At the optB88-vdW//r2SCAN+rVV10 level, the reaction [C7H8N]* + Ru(EtCp)2 → EtCp* + [C7H8N]Ru(EtCp) (Ru(EtCp)2 = bis(ethylcyclopentadienyl)ruthenium) at a full inhibitor layer of p-toluidine (bound by toluidine → C7H8N* + ½ H2; 4.0 per nm²) on bare (111) face of copper (slab cell with a surface area of 1.48 nm²) (remark: not checked against measurements; a surface atom is drawn up, over an unknown barrier) shows an overall reaction energy, separated reactants to separated products of 4.04 eV.
At the HSE06-D3(BJ)//r2SCAN+rVV10 level, the reaction O-H* + Hf(OiPr)4 → O-Hf(OiPr)3* + iPrOH (Hf(OiPr)4 = tetraisopropoxohafnium) at a full inhibitor layer of aniline (bound by aniline + OH* → C6H6N* + H2O; 4.2 per nm²), less one molecule per cell, on amorphous HfO2 with 6.7 OH per 100 Å² of surface (slab cell with a surface area of 1.19 nm²) (remark: not checked against measurements; a surface atom is drawn up, over an unknown barrier; one patch of a glass that a learned potential made) shows a reaction energy to the adsorbed products, relative to the separated reactants of -0.47 eV and an overall reaction energy, separated reactants to separated products of 0.24 eV.
According to r2SCAN+rVV10, the reaction Si2Cl6 → Si2Cl5* + Cl* at a full inhibitor layer of aniline (bound by aniline → C6H6N* + ½ H2; 2.7 per nm²) on bare (110) face of tungsten (slab cell with a surface area of 1.48 nm²) (remark: not checked against measurements; the inhibitors move aside, over an unknown barrier) has a reaction energy to the adsorbed products, relative to the separated reactants of -1.02 eV.
At the rev-vdW-DF2//r2SCAN+rVV10 level, the reaction N-H* + Hf(NEtMe)4 → N-Hf(NEtMe)3* + HNEtMe (Hf(NEtMe)4 = tetrakis(ethylmethylamido)hafnium) on SiO2(101) (α-cristobalite, NH2 coverage 4.9 nm⁻²) (slab cell with a surface area of 1.63 nm²) (remark: not checked against measurements; the slab has a lower form; the surface is metastable, as it has a lower form) shows a reaction energy to the adsorbed products, relative to the separated reactants of -0.97 eV, an overall reaction energy, separated reactants to separated products of -0.60 eV and an energy of desorption of the volatile product of 0.37 eV.
According to optB88-vdW//r2SCAN+rVV10, the reaction Ru(EtCp)2 → C14H17Ru* + H* (by C-H scission; Ru(EtCp)2 = bis(ethylcyclopentadienyl)ruthenium) at a full inhibitor layer of (tert-butyl)(dimethylamino)dimethylsilane (bound by SiMe2(tBu)(NMe2) → SiC8H20N* + ½ H2; 1.9 per nm²) on bare (0001) face of ruthenium (slab cell with a surface area of 1.57 nm²) (remark: not checked against measurements; the inhibitors move aside, over an unknown barrier) has a reaction energy to the adsorbed products, relative to the separated reactants of 0.48 eV.
At the r2SCAN+rVV10 level, the reaction Mo(cht)(CO)2* + H2 → Mo(cht)(CO)(H2)* + CO on AlN(0001), with NH2 on three in four of the top Al atoms and NH3 on the rest, carrying the product of Mo(cht)(CO)3 → Mo(cht)(CO)2* + CO (slab cell with a surface area of 1.00 nm²) (remark: not checked against measurements; the polar slab has an unscreened field) shows a reaction energy to the adsorbed products, relative to the separated reactants of 1.42 eV, an overall reaction energy, separated reactants to separated products of 1.61 eV and an energy of desorption of the volatile product of 0.19 eV.
According to ωB97M-V//r2SCAN+rVV10, the reaction N-H* + Mn(iPr-amd)2 → N-Mn(iPr-amd)* + HiPr-amd (Mn(iPr-amd)2 = bis(N,N'-diisopropylacetamidinato)manganese) on NH2/NH-terminated amorphous Si3N4 (4.3 NH2/nm², 4.3 NH/nm²) (slab cell with a surface area of 2.33 nm²) (remark: not checked against measurements; its edge-sharing tetrahedra may be unusually reactive; one patch of a glass that a learned potential made; the slab has a lower form) has a reaction energy to the adsorbed products, relative to the separated reactants of -1.52 eV, an overall reaction energy, separated reactants to separated products of -0.13 eV, a ΔE, separated reactants → separated products, annealed surface of -0.26 eV and an energy of desorption of the volatile product of 1.39 eV.
According to HSE06-D3(BJ)//r2SCAN+rVV10, the reaction Si-H* + MoCl5 → Si-Cl* + MoHCl4 at a full inhibitor layer of butanethiol (bound by BuSH + NH2* → C4H9S* + NH3; 3.4 per nm²) on silicon (100)-(2×1) surface in which every dimer carries one NH2 group and one hydrogen atom (NH2 always on the same side of the row) (slab cell with a surface area of 1.18 nm²) (remark: not checked against measurements) has a reaction energy to the adsorbed products, relative to the separated reactants of -0.91 eV and an overall reaction energy, separated reactants to separated products of 0.24 eV.
At the optB88-vdW//r2SCAN+rVV10 level, the reaction [C5H7O2]* + CoCp(CO)2 → [C5H7O2]Co(C5H5)(CO)* + CO (CoCp(CO)2 = dicarbonyl(cyclopentadienyl)cobalt) at a full inhibitor layer of acetylacetone (enol) (bound by Hacac → C5H7O2* + ½ H2; 2.7 per nm²) on bare (0001) face of cobalt (slab cell with a surface area of 1.47 nm²) (remark: not checked against measurements) shows a reaction energy to the adsorbed products, relative to the separated reactants of 1.31 eV and an overall reaction energy, separated reactants to separated products of 1.45 eV.
According to r2SCAN+rVV10, the reaction [C6H6N]* + TiI4 → I* + [C6H6N]TiI3* at a full inhibitor layer of aniline (bound by aniline → C6H6N* + ½ H2; 4.5 per nm²), less one molecule per cell, on clean (100)-oriented TiN surface (slab cell with a surface area of 1.78 nm²) (remark: not checked against measurements; a product has no bond to the surface, and might desorb; other bonds change too) has a reaction energy to the adsorbed products, relative to the separated reactants of -0.65 eV.
According to HSE06-D3(BJ)//r2SCAN+rVV10, the reaction O-H* + Ru(cymene)(chd) → O-Ru(chd)(cymene·H)* (Ru(cymene)(chd) = (1,3-cyclohexadiene)(p-cymene)ruthenium) on a-MoO3 with 4.1 OH/nm² (Mo native oxide model) (slab cell with a surface area of 1.46 nm²) (remark: not checked against measurements; a structure isn't fully relaxed; its electronic state is in doubt; one patch of a glass that a learned potential made) has a reaction energy with the products still adsorbed and the surface annealed, referenced to the separated reactants of -0.71 eV.
At the optB88-vdW//r2SCAN+rVV10 level, the reaction [C4H9S]* + Zr(NMe2)4 → NMe2* + [C4H9S]Zr(NMe2)3 (Zr(NMe2)4 = tetrakis(dimethylamido)zirconium) at a full inhibitor layer of butanethiol (bound by BuSH + OH* → C4H9S* + H2O; 3.0 per nm²), less one molecule per cell, on hydroxylated m-ZrO2(-111), bridging OH coverage 4.5 nm⁻² (slab cell with a surface area of 1.33 nm²) (remark: not checked against measurements) shows an overall reaction energy, separated reactants to separated products of 0.56 eV.
At the r2SCAN+rVV10 level, the reaction O-H* + Mo(NtBu)2(NMe2)2 → O-Mo(NtBu)2(NMe2)* + HNMe2 (Mo(NtBu)2(NMe2)2 = bis(tert-butylimido)bis(dimethylamido)molybdenum) on model Ru native oxide: disordered RuO2 overlayer on Ru(0001), 3.8 OH per nm² (slab cell with a surface area of 1.57 nm²) (remark: not checked against measurements; one patch of a glass that a learned potential made) shows a reaction energy to the adsorbed products, relative to the separated reactants of -3.27 eV, an overall reaction energy, separated reactants to separated products of -2.44 eV and an energy of desorption of the volatile product of 0.83 eV.
At the rev-vdW-DF2//r2SCAN+rVV10 level, the reaction MoOF3* + H2 → MoHF3(OH)* on amorphous Al2O3 with 7.2 OH per nm², carrying the product of O-H* + MoOF4 → O-MoOF3* + HF (slab cell with a surface area of 1.11 nm²) (remark: not checked against measurements; one patch of a glass that a learned potential made; the slab has a lower form) shows a reaction energy to the adsorbed products, relative to the separated reactants of 1.03 eV.
According to optB88-vdW//r2SCAN+rVV10, the reaction MoO2Cl2 → MoO2Cl* + Cl* at a full inhibitor layer of butanethiol (bound by BuSH → C4H9S* + ½ H2; 5.0 per nm²) on Mo(110)-(2×1)-O (0.5 ML, threefold hollow sites) (slab cell with a surface area of 1.82 nm²) (remark: not checked against measurements; the inhibitors move aside, over an unknown barrier) has a reaction energy to the adsorbed products, relative to the separated reactants of 0.10 eV.
At the HSE06-D3(BJ)//r2SCAN+rVV10 level, the reaction O-H* + Mo(MeCp)(CO)2(NO) → O-Mo(CO)2(NO)* + MeCpH (Mo(MeCp)(CO)2(NO) = dicarbonyl(methylcyclopentadienyl)(nitrosyl)molybdenum) on a-WO3 with 4.1 OH/nm² (W native oxide model) (slab cell with a surface area of 1.46 nm²) (remark: not checked against measurements; one patch of a glass that a learned potential made) shows a reaction energy to the adsorbed products, relative to the separated reactants of -0.70 eV, an overall reaction energy, separated reactants to separated products of -0.07 eV and an energy of desorption of the volatile product of 0.63 eV.